Simulation summary

Crystal	Symmetry	Case	Theory	Remark	Result
tetragonal SrTiO3	I4/mcm	Cr on Ti's site, net spin 0 μB at charge +2 and 1 μB at charge +1	HISS	the same atoms are lower as another defect; depends on the cell's size; may include a distortion of the host itself	offset ΔQ of the potential energy curve minima for charge states +2 and +1 2.12 amu^½ Å; largest shift in atomic position between the relaxed +2 and +1 charge states 0.09 Å
bilayer of MoSiGeN4 (N-Ge-N-Mo-N-Si-N from the bottom) on MoSiGeN4 (N-Si-N-Mo-N-Ge-N from the bottom) sliding from AbBcBbA BcCaCcB to AbBcBbA CaAbAaC stacking	-	site letters run upward through the stack, cations lowercase and anions uppercase	rev-vdW-DF2	not checked against measurements	shear-type domain boundary energy (Frenkel-Kontorova) 1.469 eV/nm; tensile-type domain boundary energy (Frenkel-Kontorova) 2.479 eV/nm; tensile domain wall thickness in the FK model 11.81 nm
m-zirconium dioxide	-	pair made of N replacing O and N replacing O, net charge +2, oxygen site of coordination number 3, defect symmetry C1	PBEsol at r²SCAN's lattice	the ground state's spin is unsure	nitrogen–nitrogen bond distance in the defect centre 1.258 Å
h-BN	P63/mmc	Be on B's site next to Be on B's site, at the measured lattice, charge +1, spin 3/2, about C1 symmetry, nucleus: N with 1 B at 1.43 Å and 2 Be at 1.58 to 1.62 Å, with the most spin	HSE06	-	nitrogen-14 hyperfine interaction tensor eigenvalue closest to zero -2.85 MHz; nitrogen-14 hyperfine interaction tensor eigenvalue with the middle absolute value -4.35 MHz; ¹⁴N HFC tensor principal value of greatest magnitude 31.1 MHz; core-polarization contribution to the ¹⁴N isotropic hyperfine coupling constant -12.3 MHz
the reaction CH3C(O)CHC(CH2)O* → CH2C(O)CHC(CH2)O* + H* on Rh(100)	-	-	optB88-vdW//rev-vdW-DF2	the same calculation in rev-vdW-DF2 missed its lab check	reaction barrier measured from the adsorbed reactant 0.34 eV
H/Si0.5Ge0.5(100)-(2×1) at a coverage of one H on each dimer atom	-	etch step (*Si)Si(OH)3 + H2O(g) → *SiH + Si(OH)4(g) (H2O breaking the last Si-Si back bond; once the site has reacted with 2 H2O), reactant geometry at the Si center: r(Si-O) = 1.63, 1.64, 1.64 Å, r(Si-Si) = 2.35 Å, the 2.35 Å bond dissociates, in-plane cell area 1.22 nm²	HSE06-D3(BJ)//r²SCAN+rVV10 with a CCSD(T) cluster correction	r2SCAN+rVV10 missed its lab check on barriers; may include the relief of strain in an etched pit; one random arrangement of the alloy	reverse barrier from the adsorbed products 2.53 eV
reaction Cu(acac)* → Cu(CH3C(O)CHC(CH2)O)* + H* on Al/Cu-terminated η2-CuAl(001) (axes b < c < a)	-	acac: acetylacetonate	RPBE//rev-vdW-DF2	-	reaction barrier measured from the adsorbed reactant 0.93 eV
Al7BN8	Cm	Pb replacing Al, chemically ordered alloy, 4b site, 4 N neighbors, mean bond length 1.90 Å	DD-RSH-CAM	-	nearest-neighbour distance d_NN of Pb (neighbour: N), charge -3 2.19 Å; magnitude of the Pb displacement from its lattice site for defect charge -3 0.20 Å
reaction H2* → 2 H* on Al-terminated γ-TiAl(110) precovered with 7.3 I per nm²	-	slab cell with a surface area of 1.37 nm²	optB88-vdW//rev-vdW-DF2	the same calculation in rev-vdW-DF2 missed its lab check on clean surfaces' barriers; the surface itself rearranges; the layer rearranges into a lower form than its reference; an adsorbed state may be short-lived; counts from the reactant's rearranged layer; the search may have missed a lower arrangement of the layer; may include a further rebuilding of the surface; the saddle is mainly another motion than the bond's breaking	reaction barrier measured from the adsorbed reactant 0.89 eV; E_a,rev (from separately adsorbed products) 2.63 eV
amorphous Ga-Zn oxide (Ga:Zn = 5:1)	-	Zn atom (bonded to 4 O; 3.03 Å from the defect) at an O vacancy holding two H (charge +2; as one H on metal and a hydroxyl; the missing O was bonded to 3 Ga; nearest metals Ga at 1.9 Å, Ga at 2.0 Å, Ga at 2.1 Å, Zn at 3.0 Å and Ga at 3.1 Å)	r²SCAN	such values missed their lab check; a learned potential made the glass	⁶⁷Zn C_Q -11.4 MHz; EFG asymmetry parameter η 0.80
a single Sn adatom on 4H-SiC(0001), with one H on each top Si atom	-	-	rev-vdW-DF2	the same calculation in r2SCAN+rVV10 missed its lab check on metal adatoms	adsorption energy referenced to the isolated gas-phase atom (negative if bound) -0.492 eV
amorphous Ga2O3 (a-Ga2O3)	-	Ga atom (bonded to 4 O; 2.73 Å from the defect) at interstitial H (charge -1; as a hydroxyl; nearest metals Ga at 2.4 Å, Ga at 2.5 Å, Ga at 2.7 Å, Ga at 2.7 Å and Ga at 2.8 Å)	r²SCAN	such values missed their lab check; a learned potential made the glass; metals trap two of the electrons	⁷¹Ga quadrupolar coupling constant C_Q 24.5 MHz; EFG asymmetry parameter η 0.33
initially bare InP(110), after adsorbing 1.4 N per nm²	-	reaction 1/2 N2(g) → N(surface), 1.47 nm² cell	rev-vdW-DF2//r²SCAN+rVV10	r2SCAN+rVV10 missed its lab check on metals; a rebuilt layer, which a real surface needn't reach; this coverage is unstable against its neighbours, or a lower structure was missed	cumulative average reaction energy up to this coverage, starting from zero 0.69 eV
amorphous In-Ga-Zn oxide (In:Ga:Zn = 1:3:2)	-	O atom (bonded to 3 Ga; 3.86 Å from the defect) at interstitial H (charge -1; as H on metal; nearest metals Zn at 1.6 Å, Ga at 1.9 Å, Ga at 2.7 Å, Zn at 2.7 Å and Zn at 3.6 Å)	r²SCAN	such values missed their lab check; a learned potential made the glass; usually not the lowest form at this charge	¹⁷O NMR quadrupolar coupling parameter C_Q 5.46 MHz; EFG asymmetry parameter η 0.16
the reaction Si3H8* → SiH3SiH2SiH2* + H* on Si-terminated NbSi2(10-12) precovered with 7.8 CH3O per nm²	-	1.53 nm² cell	r²SCAN+rVV10//rev-vdW-DF2	the same calculation in rev-vdW-DF2 missed its lab check on clean surfaces' barriers; the surface itself rearranges; the layer rearranges into a higher form than its reference, and a lower one may exist; the barrier may be too high, as the path starts above the reactants' lowest state	E_a,rev (from separately adsorbed products) 1.75 eV
gaseous SbH2(NiPr2)	-	name: (diisopropylamido)dihydridoantimony	PBE0-D3(BJ)//ωB97X-D3(BJ)	not checked against measurements; the ion is at best metastable	adiabatic ionization potential 7.03 eV; electron affinity (adiabatic) -0.16 eV; E(neutral) − E(anion) at the anion's equilibrium geometry 1.18 eV
atomic H adsorbed on Mo(321) precovered with 1.8 acac per nm²	-	1.67 nm² cell, acac: acetylacetonate	r²SCAN+rVV10//rev-vdW-DF2	the same calculation in rev-vdW-DF2 missed its lab check on clean surfaces; the layer has a lower arrangement that the search missed	reaction energy of formation from gaseous H2 -1.11 eV
GaN (gallium nitride)	-	pair made of Mn replacing Ga and a N vacancy, charge +1, spin 2, about Cs symmetry, nucleus: N with 1 Mn at 1.93 Å and 3 Ga at 1.98 Å, 1.93 Å from the atom with the most spin	HSE06	-	nitrogen-14 hyperfine interaction tensor eigenvalue closest to zero -1.50 MHz; nitrogen-14 hyperfine interaction tensor eigenvalue with the middle absolute value -1.62 MHz; ¹⁴N HFC tensor principal value of greatest magnitude -6.96 MHz; core-polarization contribution to the ¹⁴N isotropic hyperfine coupling constant 1.41 MHz
splitting of the germanium model compound GeH2(GeH3)-GeH3 at the Ge-Ge bond by the HF2⁻ anion in water	-	no further explicit waters, etchant at 1 mol/L, direct path with no adduct	r²SCAN-D4/SMD//B3LYP-D4	this method missed its lab check; with so few waters the barrier may be far off; ωB97M-V's barriers for Ge and SiGe are far above those from measured etch rates	ΔG‡ at 25 °C (maximum rise in G from the reactants or any prior minimum) 129.1 kJ mol⁻¹; log10(k_Eyring/s⁻¹) per bond at 25 °C with 1 mol/L etchant -9.8
AlN (aluminum nitride)	P6_3mc	Y substituting for Al at a mixed (a+c) threading dislocation, b = 1/3⟨11-23⟩, line direction [0001], slip plane (1-100), lowest-energy core found, one defect every 10.0 Å along the line	r²SCAN	this method missed its lab check in Si; may not be converged with the cell's size	dislocation binding energy of the defect with charge 0, positive if attractive 2.66 eV
rutile SnO2	P42/mnm	Sb on Sn's site next to Zn on Sn's site, charge 0, spin 1/2, about Cs symmetry, nucleus: Zn with 6 O at 2.05 to 2.27 Å, part of the defect, 2.27 Å from the atom with the most spin	PBEsol on HSE06 geometries	-	⁶⁷Zn quadrupolar coupling constant C_Q 14.0 MHz; spin density integrated over the atom's Voronoi cell -0.004 electrons
hydroxylated α-cristobalite SiO2(101) (single silanols, 4.9 OH/nm²)	-	reaction O-Al(OiPr)2* + H2O → O-Al(OH)(OiPr)* + iPrOH (co-reactant's ligand exchange; following O-H* + Al(OiPr)3 → O-Al(OiPr)2* + iPrOH; the grafted Al is bonded to one O and one OH of the surface), A_cell = 1.63 nm²	r²SCAN+rVV10	charges from the smooth valence density	QTAIM charge on the reacting Al atom at the transition state 2.48 e
gallium zinc oxide (amorphous, 2 Ga per 1 Zn)	-	Zn atom (with a share of the trapped electrons; neighbours O at 1.95, 1.98 and 2.03 Å; nearest metal Zn at 2.45 Å; 2.58 Å from the defect) at interstitial H (charge -1; as a hydroxyl; nearest metals Zn at 2.3 Å, Ga at 2.4 Å, Ga at 2.5 Å, Zn at 2.6 Å and Ga at 3.3 Å)	LAK ΔSCF on r²SCAN geometries	not checked against measurements; a learned potential made the glass; it may ionize in a larger cell; metals trap two of the electrons; without the cell's charged background, about 0.2 eV higher per unit of positive charge	Zn 2p chemical shift in binding energy, referenced to the average of all Zn sites in the defect-free film -0.99 eV
the aqueous oxidation of the Ge-Si bond of Ge(SiH3)(OH)2-SiH3 (a cluster model of SiGe) by HO2⁻	-	1 further explicit water, etchant at 1 mol/L, a second alternative to the lowest path found, multistep oxidation	PBE0-D3(BJ)/SMD//B3LYP-D4	this method missed its lab check; rough, as a constrained structure stands in for a saddle; with so few waters the barrier may be far off; ωB97M-V's barriers for Ge and SiGe are far above those from measured etch rates	ΔG‡ at 25 °C (maximum rise in G from the reactants or any prior minimum) 31.2 kJ mol⁻¹